Calculated properties

(10-10) NiCoSi4 surface in #166, d_slab = 6.5 Å
functional: r²SCAN
surface energy per unit area: 2.0 J/m^2